Calculated properties

| crystal | system | functional | remark | absolute ²H quadrupole coupling constant C_Q, averaged over 30 sites [MHz] | minimum magnitude of the ²H quadrupolar coupling constant C_Q over 30 sites [MHz] | ²H nuclear quadrupole coupling constant C_Q (absolute value, maximum over 30 sites) [MHz] | variability (1 SD) in the magnitude of the ²H QCC (C_Q) across 30 sites [MHz] | size of the quadrupole coupling C_Q of ²H (mean over the 6 sites where it's bonded to 1 Ga and 1 Zn) [MHz] | size of the quadrupole coupling C_Q of ²H (mean over the 5 sites where it's bonded to 2 In) [MHz] |
|---|---|---|---|---|---|---|---|---|---|
| amorphous InGaZnO4 | H on metal at an O vacancy holding two H (charge 0) | r2SCAN | such values missed their lab check, which had only other elements; a learned potential made the glass; some sites aren't minima in HSE06; some sites include a lasting rearrangement of the glass | 0.063 | 0.031 | 0.102 | 0.020 | 0.076 | 0.052 |